{"formula": "amorphous InGaZnO₄ (a-InGaZnO₄)", "case": "H atom (neighbours In at 1.87 Å (which has 4 O), Zn at 1.88 Å (3 O), Zn at 2.23 Å (4 O); nearest O at 2.46 and 2.58 Å) at an O vacancy holding one H (charge +1; as H on metal; the missing O was bonded to 2 In and 2 Zn; nearest metals In at 2.0 Å, Zn at 2.2 Å, Zn at 2.2 Å, In at 2.6 Å and Zn at 3.2 Å)", "xc": "r²SCAN", "remark": "such values missed their lab check, which had only other elements; a learned potential made the glass", "²H quadrupole coupling constant C_Q [MHz]": -0.033, "electric-field-gradient (EFG) asymmetry η": 0.81}